Formula & System & Method & Remark & Result \\
\hline
amorphous oxide of In and Ga in the atomic ratio 1:5 & O atom (bonded to 3 Ga at 1.89 to 1.90 Å), pristine, quenched model 4 & HSE06 on r2SCAN geometries & such values missed their lab check; a learned potential made the glass & ¹⁷O C_Q 4.84 MHz \\
Pd solute at the fcc Rh Σ5 (001) twist grain boundary & solute on the Rh site 1.1 Å away from the interface plane, boundary area of 0.72 nm² per solute atom & r2SCAN & this method missed its lab check & solute segregation energy, referenced to a substitutional site in bulk Rh (negative values favour segregation) -0.16 eV \\
oxygen interstitial (O_i) in low-density amorphous InGaZnO4, density 5.24 g/cc & at a site where it rests at charge 0 as a peroxide ion, with O bonded to Ga at 1.93 Å, Zn at 2.25 Å, In at 2.48 Å, and O bonded to Zn at 2.11 Å, In at 2.15 Å, Zn at 2.38 Å & HSE06 (relaxed in HSE06) & a learned potential made the glass; not checked against measurements, and a related check on crystals missed; one site in one model; includes a lasting rearrangement of the glass; a lower form of another sort isn't counted & (2-/-) thermodynamic transition level below the conduction band edge 1.71 eV; (2-/-) thermodynamic transition level above the valence band edge 1.02 eV \\
adatom-reconstructed clean Ge(111)-2×2 & reaction P(SiH3)3(g) → P(SiH3)2* + SiH3* (dissociative adsorption; P(SiH3)2 goes to the Ge adatom and SiH3 to the Ge rest atom) at an adatom and the nearest rest atom (bare Ge and bare Ge), cell cross-section 1.66 nm² parallel to the surface & RPBE//r2SCAN+rVV10 & r2SCAN+rVV10 missed its lab check on barriers & activation energy with respect to the adsorbed reactant -0.12 eV; transition-state energy relative to the separated reactants 0.45 eV; activation energy for the back reaction 0.90 eV; overall energy barrier (largest rise from any state to a later one) 0.58 eV \\
hydroxylated monoclinic ZrO2(-111) slab carrying 4.5 bridging OH groups per square nanometer & band of the Hf-O stretch of O bonded to Hf and Zr (one mode per cell) at the reacting site after the step O-HfCl3* + H2O → O-HfCl2(OH)* + HCl (earlier: HfCl4 binds at O-H and loses Cl as HCl), cell covering 1.3 square nanometres & PBEsol & not checked against measurements; the product may have lower forms & infrared intensity per cell for polarization perpendicular to the surface 0.5 km/mol \\
3C-silicon carbide & H_{C}, neutral, off-center H, 1 unpaired electron & r2SCAN + T-matrix & not checked against measurements; leaves out scattering by the defect's spin or reorientation & lowest-lying phonon scattering resonance frequency, phase-shift derived, sharp or broad 5.0 THz \\
α-cristobalite SiO2(101) with 4.9 single silanols per nm² & reaction Sn-O-H* + ZrCl4 → Sn-O-ZrCl3* + HCl (next cycle's ligand exchange; following O-H* + SnCl4 → O-SnCl3* + HCl and then O-SnCl3* + H2O → O-SnCl2(OH)* + HCl and then O-SnCl2(OH)* + H2O → O-SnCl(OH)2* + HCl and then O-SnCl(OH)2* + H2O → O-Sn(OH)3* + HCl; the grafted Sn is bonded to one O and one OH of the surface), 1.63 nm² cell & r2SCAN+rVV10 & includes a rearrangement of the surface; the starting surface has a lower form & zero-point energy correction to the adsorption energy before reaction 0.04 eV \\
reaction Ti(CH3)2Cp2* → Ti(CH3)Cp2* + CH3* on Si-terminated C54-TiSi2(111) precovered with 5.5 I per nm² & 1.82 nm² of surface per periodic cell & optB88-vdW//rev-vdW-DF2 & the same calculation in rev-vdW-DF2 missed its lab check on clean surfaces' barriers; the surface itself rearranges; no saddle, and the path may rise further & E_max(proposed path) − E(adsorbed reactant) 0.19 eV \\
aqueous Si(OSiH3)(OH)2-OSiH3 + F⁻ reaction (Si–O cleavage, SiO2 cluster model) & explicit solvation by 6 further H2O, 1 mol dm⁻³ etchant, by an associative mechanism & ωB97M-V/SMD//B3LYP-D4 & this method missed its lab check & gas-phase electronic energy component of the Gibbs free energy of activation at 25 °C -88.6 kJ/mol; continuum solvation contribution to the Gibbs energy of activation at 25 °C 72.8 kJ/mol; ZPE contribution to ΔG‡ at 25 °C 11.9 kJ/mol; thermal enthalpy contribution to ΔG‡ at 25 °C -4.9 kJ/mol; −TΔ‡S (25 °C) 67.6 kJ/mol \\
HfO2(-111) (monoclinic, hydroxylated, 2.3 terminal OH nm⁻² + 2.3 bridging OH nm⁻²) & C atom (bonded to O and Co; C-O 1.16 Å, C-Co 1.73 Å) of intact adsorbed Co(CO)3(NO), at a coverage of 0.76/nm² & HSE06 ΔSCF on r2SCAN+rVV10 geometries & its lab check passed, but had no case like this; a bond of the surface opens; less sure, as electrons probably drifted into a level that the hole pulls down & C 1s core ionization energy (relative to the vacuum level of the surface with no adsorbate, calibrated using one experimental peak) 292.58 eV \\
otherwise bare AlN(10-10) & reaction Ga(CH3)2* + H* → GaCH3* + CH4(g) (elimination from an adsorbed fragment; the group's CH3 leaves with the other site's H) at two bonded surface atoms (Al-H and N-Ga(CH3)2), cell cross-section 1.23 nm² parallel to the surface & rev-vdW-DF2//r2SCAN+rVV10 & not checked against measurements; the forward barrier counts from a state in which a bond has already changed; the surface rearranged as it relaxed & activation barrier relative to an intermediate 1.48 eV; Ea,rev (from adsorbed products) 0.89 eV \\
amorphous As2Se3 & reaction Se-Se + HF → Se-F + H-Se of one molecule with one Se-Se bond, at one 2.37 Å bond picked as typical, with the attacked Se bonded to 1 Se and 1 As, and the leaving Se to 1 Se and 1 As at an angle of 90° to the bond, with the molecule beside it, before it reacts & r2SCAN+rVV10 & a learned potential made the glass & partial charge of the attacked selenium from Bader analysis -0.20 e; Bader charge of the leaving selenium -0.15 e; QTAIM charge of the molecule's F atom -0.80 e; Bader charge on the transferred H atom 0.69 e \\